Simulation summary

| compound | symmetry | case | theory | average Bader charge of 3 Te atoms 2.9 Å from the defect center [e] | average Bader charge of 3 Cd atoms 3.7 Å from the defect center [e] | Bader atomic charge at a single Te site (distance to defect centre: 3.8 Å) [e] | average Bader charge of 3 Te atoms 4.4 Å from the defect center [e] | average Bader charge of 2 Cd atoms 4.9 Å from the defect center [e] | average Bader charge of 3 Cd atoms 5.6 Å from the defect center [e] |
|---|---|---|---|---|---|---|---|---|---|
| zinc-blende CdTe | F4̄3m | (In_Cd + Hᵢ) complex, charge 0 | DFT (r2SCAN) | -0.60 | 0.62 | -0.59 | -0.58 | 0.60 | 0.59 |